DFT (PBEsol) run on PdCu4Al4Sn (space group Cm), +1% biaxial strain in the (001) plane finished: longest Al–neighbour distance in the first coordination sphere = 3.153 angstrom, strain perpendicular to the (001) plane = -1.019 %
optB88-vdW run on Li2MnFeO4 (space group P2), uniaxial strain ε = +0.75% along [010] finished: calculated band gap E_g = 0.00 eV
DFT (PBE) run on InGaO3 (space group R-3), ε_biax = +1.2% in the (0001) plane finished: strain-induced change in total energy = 3.393 meV atom⁻¹, ⟨σ_∥⟩ (tension positive) = 4.091 GPa
AM05 run on Fe3PtPd4Ni4 (space group Pmm2), +2.25% [100]/[010] shear strain finished: calculated band gap E_g = 0.00 eV